Simulation summary

Task: estimate the r2SCAN meta-GGA result for LaAgSn (P-6m2, no. 187).
Answer: volume 27 Å³/atom

Task: estimate the r2SCAN meta-GGA result for HfTiAs2 (R3m, no. 160).
Answer: volume 19 Å³/atom